[r2SCAN] ThSe2 (space group Pnma): calculated band gap = 1.03 eV
[mBJ] Cu2O (space group Pn-3m), +2.4% biaxial strain in the (001) plane: calculated smallest direct gap = 0.758 eV [experiment: unstrained Cu2O (cuprite, Pn-3m): band gap = 2.1 eV]
[LAK] orthorhombic Sc3Co2Ge3 (space group Cmcm): density of states within about 0.4 eV of the Fermi level = 0.570 states/eV per atom
[CHGNet 0.3.0+D3(BJ) (machine-learned potential)] rhombohedral Sb2Te3 (space group R-3m), +2% (0001) biaxial strain: energy relative to the unstrained cell = 1.108 meV/atom, mean in-plane stress, positive in tension = 0.238 GPa
[HSE06@PBE] AlB3N2P2 (space group P3m1): calculated smallest direct gap = 1.070 eV
[PBEsol] tetragonal SnGeSi14 (space group P-42m), under uniaxial strain of -3% in the [100] direction: energy relative to the unstrained cell = 6.362 meV/atom, uniaxial stress, positive in tension = -3.070 GPa
[r2SCAN] orthorhombic Ta2NbN3 (space group Imm2), +1.2% (001) biaxial strain: calculated band gap = 0.00 eV
[PBE] hexagonal Fe2SeTe (space group P-6m2): density of states within about 0.2 eV of the Fermi level = 0.971 states/eV per atom, spin polarisation near the Fermi level = -22.19 %, largest spin moment on one atom = 1.653 μB